Simulation summary

crystal; space group; functional; ΔE_mix vs. P6/mmm SrAu3Ga2 and P6/mmm BaAu3Ga2 [meV/atom]
BaSrAu6Ga4; P6/mmm; DFT (PBEsol); 2.408